According to HSE06, MoCo2Pt (I-4m2, #119) has a magnetic moment per atom of 0.81 μB/atom.